Simulation summary

Y3Cu (space group P4/mmm), (110)-oriented surface, 7.3-Å-thick slab
functional: r2SCAN meta-GGA
mean distance to the nearest neighbour: 3.026 Å
distance between the film's outermost nuclei: 4.758 Å
shortest distance between two atoms: 2.878 Å

Ti2CoCu (space group P4mm), (110)-oriented surface, 8.6-Å-thick slab
functional: r2SCAN meta-GGA
remark: doubtful
surface energy: 1.98 J/m²

nickel monoaluminide (space group I4_1/amd), neutral Al-site vacancy, 36-site supercell, μ_Ni at the Ni-rich limit
functional: SOGGA
remark: doubtful: it includes the strain energy of another functional's geometry
formation energy: 1.32 eV

potassium tantalate (space group C2/c), neutral Ta-site vacancy (4-fold site), 40-atom cell, chemical potentials of the pure elements
functional: PET-OMat-S (machine-learned potential)
formation energy: 10.61 eV

MgHgSi2P4 (space group I-4)
functional: r2SCAN meta-GGA
volume: 21.0 Å³ per atom

K2TlBr3 (space group Immm), (001)-oriented surface, 13.9-Å-thick slab
functional: DFT-LDA
electron affinity: 1.92 eV

MgPdF4 (space group Cmmm), (010) surface, 10.0 Å film
functional: r2SCAN meta-GGA
mean distance to the nearest neighbour: 2.013 Å
distance between the film's outermost nuclei: 8.815 Å
shortest distance between two atoms: 1.924 Å

ordered Sn0.5Ge0.25Si0.25 (space group P2_1/m), (001)-oriented surface, H-capped slab of thickness 20.9 Å
functional: optB86b-vdW
electron affinity: 4.33 eV

RuCo3Cu (space group R3m), (11-20)-oriented surface, 6.3-Å-thick slab
functional: r2SCAN meta-GGA
magnetic moment: 1.21 μB per atom

WTiSiC3 (space group P3m1)
functional: PET-OMat-S (machine-learned potential)
elastic constant C44: 28.93 GPa
Poisson's ratio (Hill average): 0.362
longitudinal speed of sound in a polycrystal: 6.343 km/s
transverse speed of sound in a polycrystal: 2.953 km/s
elastic Debye temperature: 429.4 K

Pt5NiGeSi2 (space group I-4m2), (100)-oriented surface, 3.9-Å-thick slab
functional: DFT (PBEsol)
work function: 4.99 eV

antiferroelectric potassium cyanide
functional: HSE06 hybrid DFT
volume: 23.1 Å³ per atom

Ca2Pd3Ag (space group R-3m)
functional: optPBE-vdW
density of states within about 0.4 eV of the Fermi level: 0.417 states/eV per atom
shear modulus (Hill average): 34.06 GPa
Young's modulus (Hill average): 90.05 GPa
elastic constant C11: 135.5 GPa
elastic constant C12: 58.56 GPa
elastic constant C13: 55.54 GPa

CrPt6Sb (space group P4/mmm), neutral Pt-site vacancy (next to 8 Pt and 4 Sb), cell size N_atoms = 32
functional: PBEsol+DMFT
largest lasting moment of a d shell in the paramagnet: 3.947 μB
largest instantaneous moment of a d shell: 4.098 μB

xifengite (Fe5Si3)
functional: PBEsol+DMFT
largest lasting moment of a d shell in the paramagnet: 1.066 μB
largest instantaneous moment of a d shell: 1.992 μB

potassium aurate (space group Cmcm), (100)-oriented surface, 8.7-Å-thick slab
functional: HSE06 hybrid DFT
mean distance to the nearest neighbour: 2.146 Å
distance between the film's outermost nuclei: 6.526 Å
shortest distance between two atoms: 1.986 Å